| Formula | Symmetry | Theory | Compression modulus [GPa] |
|---|---|---|---|
| MgBaSiO4 | No. 173 | r²SCAN | 83 |